DFT results

With DFT-PBEsol, we obtain for the (100) facet of Ba-Pd-Pb compound Ba$_2$PdPb (space group P2$_1$/m) a surface energy per unit area of 0.49 J m-2.

With r2SCAN+D4, we obtain for the (011) facet of NbS$_2$Cl$_2$ (space group C2/m) a surface energy per unit area of 0.24 J m-2.

With DFT-r2SCAN, we obtain for the (10-12) surface of ThZr2 (space group P6/mmm) a surface energy per unit area of 1.58 J m-2.

With r2SCAN+rVV10, we obtain for the (001) facet of Cd$_{14}$TiTe$_{16}$ (cadmium titanium telluride) (space group P-42$_1$m) (remark: may be polar) a surface energy per unit area of 1.00 J m-2.